[HSE06] CuCo5 (P-62m): total magnetic moment per atom = 1.62 μB per atom